Computed values

| Formula | Space group | Functional | Remark | ΔH_mix relative to TiN (Fm-3m) and VN (Fm-3m) [meV per atom] |
|---|---|---|---|---|
| TiV3N4 | Pm-3m | SevenNet-l3i5 (machine-learned potential) | doubtful: the cell and its end members may not have kept one structure | 14.35 |